{"compound": "AlInN3Sc", "space_group": "P3m1", "system": "+1% uniaxial strain along [0001]", "method": "DFT (PBEsol)", "a-axis length [Å]": 3.114, "length of lattice vector c [Å]": 7.676, "mass per unit volume [g/cc]": 5.895, "avg. NN distance rNN [Å]": 2.173, "shortest In–neighbor distance in the first coordination shell [Å]": 2.276, "distance from In to its farthest first-shell neighbor [Å]": 2.310}
{"compound": "Lu", "space_group": "P63/mmc", "method": "DFT (PBEsol)", "ρ0λ averaged over transport directions [10⁻¹⁶ Ω m²]": 9.425, "in-plane ρλ product [10⁻¹⁶ Ω m²]": 13.55, "ρ0 × λ (∥ c) [10⁻¹⁶ Ω m²]": 5.859, "νH": 0.213, "polycrystalline longitudinal sound velocity [km/s]": 3.047, "transverse elastic wave velocity in the polycrystal [km/s]": 1.840, "measured": "Poisson's ratio 0.261 (298 K), longitudinal speed of sound 2.765 km/s (293 K), transverse speed of sound 1.574 km/s (293 K)"}
{"compound": "MnP-type NiSi", "space_group": "Pnma", "method": "r2SCAN meta-GGA", "density of electronic states g(E) within roughly 0.2 eV on either side of the Fermi level [states/eV per atom]": 0.241}
{"compound": "antifluorite Li2Se", "method": "DFT (PBEsol)", "VRH shear modulus G [GPa]": 26.86, "Young's modulus E in the Hill approximation [GPa]": 64.30, "elastic stiffness coefficient c11 [GPa]": 68.33, "elastic stiffness coefficient c12 [GPa]": 18.88, "elastic stiffness coefficient c44 [GPa]": 28.39, "νH": 0.197}